Calculated properties

Within a collision-limit estimate on CCSD(T)//PBE0-D3(BJ), the gas-phase reaction GeMe3(NMe2) → GeMe2(NMe2) + Me (remark: not checked against measurements) is found to have a log10 of an upper bound on the high-pressure rate constant in s⁻¹ at 200 °C of -17.4, a log10 of an upper bound on the high-pressure rate constant in s⁻¹ at 300 °C of -11.2 and a log10 of an upper bound on the high-pressure rate constant in s⁻¹ at 400 °C of -6.8.

Within r2SCAN+rVV10, the reaction C4H9S* + H2 → BuSH + H* at a full inhibitor layer of butanethiol (bound by BuSH + OH* → C4H9S* + H2O; 3.0 per nm²) on hydroxylated monoclinic ZrO2(-111), with 4.5 bridging OH per nm² (1.33 nm² cell) (remark: this method missed its lab check on layers' densities and losses; a higher saddle may lie on the way; the reference surface relaxed to a lower form; the surface rearranged as it relaxed) is found to have a transition-state energy relative to the adsorbed state of 0.88 eV and a transition-state energy relative to the separated reactants of 0.76 eV.

Within HSE06 ΔSCF on r2SCAN+rVV10 geometries, a surface Si atom (bonded to 3 Si, and to Br of the adsorbate; 0.3 Å below the adsorbate-free surface's top heavy atom) beside reacted SiBr4 (split into Br3Si (on Si) and Br (on Si)) on p(2×2) asymmetric-dimer reconstruction of clean Si(100) (adsorbate coverage of 0.85 per nm²) (remark: its lab check passed, but had no case like this; other products may be lower) is found to have a binding energy Eb of the silicon 2p3/2 level with respect to the vacuum level of the surface without adsorbates (calibrated to one measured line) of 105.10 eV and a Si 2p3/2 BE shift from the substrate signal of 0.81 eV.

Within r2SCAN+rVV10, the band of the bend of GeH bonded to three Ge (2 modes per cell) at the reacting site before the step O-H* + Hf(NMe2)4 → O-Hf(NMe2)3* + HNMe2 on germanium (100)-(2×1) surface with one OH group and one hydrogen atom per dimer and the groups lined up on one side of the row (computational cell 1.3 nm² in area) is found to have an ω_harm (intensity-weighted mean) of 548 cm-1 and a harmonic vibrational frequency upon H-to-D isotopic substitution of 391 cm-1.

Within HSE06, a vacant O site with 2 of the surrounding O atoms replaced by 2 N near the SiO2/InGaZnO4 interface (both amorphous, model 2) (within non-crystalline InGaZnO4, 0.5 Å from interface no. 2) (remark: one site in one model; the defect moves or rebonds away from this site; this method missed its lab check) is found to have an isotropic part of the 14N hyperfine tensor at the atom with the largest spin, charge state +3 of 31.5 MHz.

An F atom (in C2F3O2; bonded to C, and to Al of the surface) of reacted CF3COOH (split into C2F3O2 (on Al) and H (on O)) on clean (0001) face of Al2O3 in the alpha phase (adsorbate coverage of 0.73 per nm²) was studied in r2SCAN ΔSCF on r2SCAN+rVV10 geometries (remark: its lab check passed, but had no case like this; other products may be lower), where its binding energy Eb of the fluorine 1s level with respect to the vacuum level of the surface without adsorbates (calibrated to one measured line) equals 693.67 eV.

Within r2SCAN, an O vacancy near the interface of Al2O3 on 4H-SiC(0001) (0.8 Å into the amorphous Al2O3 from interface 1, the Si face, (0001), of 4H-SiC against Al2O3, at a site bonded to 1 Al + 1 Si) (remark: one site in one model; includes a wider rearrangement of the stack; a lower structure may be missing; the same calculation in HSE06 missed its lab check) is found to have a position of the +2/0 charge transition level relative to the valence-band maximum of 4H-SiC of 0.67 eV.

cleavage of the BI2–Br bond in gas-phase BBrI2 was studied in PBE0-D3(BJ)//ωB97X-D3(BJ) (remark: not checked against measurements), where its 0 K bond dissociation energy equals 4.13 eV.

Within RPBE, Al at the (20-21)[1-210] symmetric tilt grain boundary in hcp Ru (one solute atom per 0.72 nm²) (remark: only its sign in r2SCAN was checked against measurements) is found to have a Rice-Wang change in cleavage work per impurity atom (negative when embrittling), impurity at its minimum-energy site on either cleaved surface of -0.48 eV.

The reaction Ru(dmbd)(CO)3 → RuC9H10O3(NH2)* (in which the surface's Si-N bond parts, with what it took from the surface in brackets; Ru(dmbd)(CO)3 = tricarbonyl(2,3-dimethylbutadiene)ruthenium) at a full inhibitor layer of acetic acid (bound by AcOH + NH2* → C2H3O2* + NH3; 4.3 per nm²), less one molecule per cell, on amorphous Si3N4 film surface with NH2 and NH site densities of 4.3 and 4.3 nm⁻², respectively (lateral cell area 1.16 nm², under 10 Pa of gas) was studied in transition-state theory on ωB97M-V//r2SCAN+rVV10 (remark: not checked against measurements; an unconfirmed saddle; its edge-sharing tetrahedra may be unusually reactive; one patch of a glass that a learned potential made; the slab has a lower form; with estimated vibrations), where its lg(r_net / s⁻¹) per site, competing pathways excluded, T = 150 °C equals -15.4, its lg(r_net / s⁻¹) per site, competing pathways excluded, T = 250 °C equals -13.1 and its lg(r_net / s⁻¹) per site, competing pathways excluded, T = 350 °C equals -12.2.

The reaction O-H* + hexyne → O-(hexyne·H)* (hexyne = 3-hexyne) on a-Ta2O5 (4.7 OH/nm²) (lateral cell area 1.27 nm², under 10 Pa of gas) was studied in transition-state theory on ωB97M-V//r2SCAN+rVV10 (remark: r2SCAN+rVV10 missed its lab check on sticking probabilities; a lower path may exist; one patch of a glass that a learned potential made; the saddle may be that of another motion; the slab has a lower form), where its Arrhenius activation energy at 250 °C, relative to the adsorbed state equals 1.56 eV, its log10 of the first-order rate constant for reaction of the adsorbed species, in s⁻¹, at 250 °C equals -3.5, its log10 of the back-reaction rate constant in s⁻¹ at 250 °C equals -7.9 and its base-10 logarithm of the reactive sticking coefficient, 250 °C equals -12.1.

Within HSE06, O vacancy close to the Si(110)/SiO2 interface (3.5 Å from interface 1 in a-SiO2, coordinated by 2 Si) (remark: one site in one model; one charge is only metastable; this method missed its lab check; includes rebonding) is found to have a total mass-weighted displacement, +1/0 of 11.3 amu^½ Å.

Within ωB97X-D3(BJ), gaseous GaCl(NEtMe)⁻ (singlet, anion of: chloro(ethylmethylamido)gallium) is found to have an interatomic distance d(Ga-Cl) of 2.410 Å, an interatomic distance d(Ga-N) of 1.937 Å and a ∠Cl–Ga–N of 96 degrees.

B on the Dy site in bixbyite Dy2O3 (Wyckoff 8a site, 6-fold coordinated by O, mean neighbour distance 2.28 Å) was studied in HSE06, where its luminescence band width at 300 K for capture of an electron by the defect with charge +1 equals 0.66 eV.

Within HSE06 ΔSCF on r2SCAN+rVV10 geometries, a surface Hf atom (bonded to 6 O, and to O of the adsorbate; 1.6 Å below the adsorbate-free surface's top heavy atom) beside the adsorbed product of the step O-Hf(C5H5)(NMe2)2* + H2O → O-Hf(C5H5)(NMe2)(OH)* + HNMe2 (earlier: HfCp(NMe2)3 binds at O-H and loses NMe2 as HNMe2) on hydroxylated (-111) face of monoclinic-phase HfO2 bearing 2.3 terminal and 2.3 bridging OH groups per square nanometer (adsorbate coverage of 0.76 per nm²) (remark: its lab check passed, but had no case like this; the product may have lower forms; less sure for a transition metal in a compound) is found to have a Hf 4f7/2 BE shift from the substrate signal of 0.18 eV.

Within ωB97X-D3(BJ), gaseous GaMe(dmae)⁺ (singlet, cation of: (2-dimethylaminoethoxo)(methyl)gallium) is found to have a Hirshfeld partial charge on gallium of 0.68 e, a methyl ligand Hirshfeld charge q(Me) of 0.01 e and a Hirshfeld charge on the 2-dimethylaminoethoxo ligand of 0.31 e.

Within PBE0-D3(BJ), the gas-phase reaction GaMe2(nBu) → GaMe2 + nBu is found to have a length of the Ga-C bond to the dissociating ligand before dissociation of 1.974 Å, a total WMBO to the leaving ligand of 0.85, a relaxed force constant of the cleaved bond, before cleavage of 219 N/m, a net Bader charge on the leaving group in the reactant of -0.42 e and a vertical electronic dissociation energy (unrelaxed fragments) of 342 kJ/mol.

dissociative electron attachment to gas-phase WOF4 yielding F⁻ and WOF3 was studied in ωB97M-V//ωB97X-D3(BJ) (remark: not checked against measurements), where its reaction threshold energy from thermochemistry at 0 K equals 2.13 eV.

the gas-phase dissociative ionization e⁻ + EtCpH → C7H9 (SMILES C[CH]C1=CC=CC1) + H⁺ + 2 e⁻ (parent molecule: 1-ethylcyclopentadiene) was studied in r2SCAN-D4//ωB97X-D3(BJ), where its reaction threshold energy from thermochemistry at 0 K equals 16.62 eV.

the first transition state in the aqueous cleavage of the Si-C bond of Si(OH)3-CH=CH2 (a cluster model of a low-k film, as made or after a plasma) by HF (3 further explicit waters, etchant at 1 mol/L, associative path; at this point: Si-F forms and H transfer) was studied in ωB97M-V/SMD//B3LYP-D4, where its WBI of the Si–C bond to the leaving group equals 0.75, its IAO-derived charge of the silicon center equals 1.81 e, its net atomic charge of the leaving C from IAO population analysis equals -0.60 e and its Wiberg bond index of the forming Si–F bond equals 0.22.

An O atom (bonded to 3 In and 1 Ga; 3.42 Å from the defect) at an O vacancy holding one H (charge +1; as H on metal; the missing O was bonded to 2 In, 1 Ga and 1 Zn; nearest metals In at 2.1 Å, Zn at 2.2 Å, Ga at 2.2 Å, In at 2.8 Å and Ga at 3.3 Å) in InGaZnO4 quenched into the amorphous state at 3 K ps⁻¹ was studied in LAK on r2SCAN geometries (remark: such values missed their lab check; a learned potential made the glass; includes a lasting rearrangement of the glass), where its C_Q (e²qQ/h) of ¹⁷O equals -2.49 MHz.

An O atom (bonded to Ru) of intact adsorbed RuO4 on adsorbate-free W(110) (adsorbate coverage of 0.88 per nm²) was studied in PBEsol ΔSCF on r2SCAN+rVV10 geometries (remark: not checked against measurements; partly dissociated, with a bond stretched by over 18%; at best metastable, as a reacted form is lower; a charge-transfer final state, so the main line may lie higher), where its O 1s BE shift (after adding the work function of the surface without adsorbates, reference: O attached to Ru in RuO4 vapor) equals -4.30 eV.

a pair of neutral Si and Ag atoms in vacuum (lowest electronic state found, head-on collision, vs. center-of-mass energy) was studied in scalar-relativistic CCSD(T) (remark: not checked against measurements), where its turning-point distance for a collision energy of 3000 eV equals 0.3641 Å.

Within RPBE//rev-vdW-DF2, the CH2CCHC* + O* → CHCCHC* + OH* step on the (111) surface of Rh (remark: not checked against measurements) is found to have a surface reaction energy ΔE, each adsorbate in its own cell of 0.40 eV.

Within r2SCAN+rVV10 + harmonic transition-state theory on rescaled r2SCAN geometries and vibrations, Cl interstitial migration in tetragonal TiAl3 [I4/mmm, No. 139] (direction of maximum diffusivity, lying in (001), in 1 bar HCl + 1 bar H2, extrapolated from the dilute limit ignoring compound formation) (remark: not checked against measurements) is found to have a log₁₀ of the permeability Φ (atoms m⁻¹ s⁻¹) at 100 °C of -48.0, a log₁₀ of the permeability Φ (atoms m⁻¹ s⁻¹) at 400 °C of -19.0 and a log₁₀ of the permeability Φ (atoms m⁻¹ s⁻¹) at 800 °C of -5.5.

one V adatom on free-standing monolayer 1H-MoS2 with a 21.8° pentagon-heptagon tilt boundary containing Mo-Mo bonds was studied in r2SCAN+rVV10 (remark: this method missed its lab check), where its E_sheet + E_free atom − E_sheet+atom at the most stable site equals 5.02 eV, its transition-state energy relative to the isolated atom, for passage through the sheet equals -4.34 eV, its most favourable site energy per V atom relative to bulk V equals -0.11 eV, its saddle-point energy for V permeation through the sheet, relative to bulk V equals 0.57 eV, its lowest-energy-site energy with respect to an adatom on the pristine monolayer equals -2.58 eV and its ETS for penetration vs. adatom on the pristine sheet equals -1.91 eV.

Ga on the Si site in α-quartz SiO2 (charge 0, spin 1/2, about C1 symmetry, nucleus: O with 1 Si at 1.60 Å and 1 Ga at 1.77 Å, 2.79 Å from the atom with the most spin) was studied in PBEsol on HSE06 geometries (remark: HSE06, which gave the structure, may spread the hole too far), where its ¹⁷O isotropic hyperfine coupling constant equals -6.33 MHz, its anisotropic ¹⁷O hyperfine coupling constant b (A∥ = a + 2b) equals -18.4 MHz, its ¹⁷O CQ equals -3.86 MHz and its spin density integrated over the atom's Voronoi cell equals 0.118 electrons.

the gas-phase dissociation SiH3(OMe) → SiH2(OMe) + H was studied in r2SCAN-D4//ωB97X-D3(BJ) (remark: not checked against measurements), where its 0 K bond dissociation energy equals 3.72 eV.

SiCl2I* dissociation to SiCl2* + I* over the hexagonal MoSi2(10-11) surface with Si termination was studied in harmonic transition-state theory on r2SCAN+rVV10//rev-vdW-DF2 (remark: the same calculation in rev-vdW-DF2 missed its lab check on barriers; the surface itself rearranges), where its log10 of the forward rate constant in s⁻¹ at 200 °C equals 11.4, its log10 of the forward rate constant in s⁻¹ at 300 °C equals 11.6, its log10 of the forward rate constant in s⁻¹ at 400 °C equals 11.8 and its log10 of the reverse rate constant in s⁻¹ at 300 °C, per site at unit coverages equals 4.1.

Within HSE06 (partly with r2SCAN force constants) + T-matrix and Boltzmann transport, Mo on B's site in cubic BAs [F-43m] (charge -1, no free-carrier scattering, 1e20 defects/cm³) (remark: the same calculation in r2SCAN missed its lab check on dopants that give free carriers; from a small supercell, whose images affect the defect strongly) is found to have a lattice thermal conductivity reduction at 300 K of 92 % and a defect-induced thermal resistivity at 300 K of 6.9 m K/kW.

Within r2SCAN+rVV10, polar orthorhombic (Pca21) ZrO2 with La on 3.12% of the cation sites and F on 1.56% of the anion sites (stress-free, one quasi-random Zr31LaO63F cell) is found to have a mean net Bader charge of La of 2.17 e, a mean net Bader charge of Zr of 2.69 e, a mean net Bader charge of O of -1.35 e and a mean net Bader charge of F of -0.81 e.

A W atom (in F4W; bonded to 4 F, and to 2 N of the surface) of reacted WF6 (split into F4W (on Al and N) and 2 × F (on Al)) on clean (10-10)-oriented AlN surface (adsorbate coverage of 1.08 per nm²) was studied in HSE06 ΔSCF on r2SCAN+rVV10 geometries (remark: its lab check passed, but had no case like this; its calibration, in a metal, may not carry over; other products may be lower; less sure, as electrons probably drifted into a level that the hole pulls down; less sure for a transition metal in a compound), where its binding energy Eb of the tungsten 4f7/2 level with respect to the vacuum level of the surface without adsorbates (calibrated to one measured line) equals 40.61 eV.